Calculated properties

We ran a mean-field microkinetic model on optB88-vdW//rev-vdW-DF2 (worse than guessing on published processes) on thermal CoSi2 ALD on Si-terminated CoSi2(111) with Co(iPr2DAD)2 as the cobalt source and Si3H8 as the subsequent co-reactant (doses: 10 Pa for 2 s then 100 Pa for 10 s, with 5 s purges, iPr-dad: 1,4-diisopropyl-1,4-diazabutadiene) (remark: this model missed its lab check; growth from the precursor alone may be false; the model has no sink for the precursor's carbon, so any that stays limits growth; no growth of CoSi2, with solid SiC favoured; that may be false, as this functional puts deposition too far uphill) and found that its net number of Co atoms deposited per unit area per cycle at 100 °C is 0.00 atoms/nm² and its net number of Si atoms deposited per unit area per cycle at 100 °C is 0.00 atoms/nm².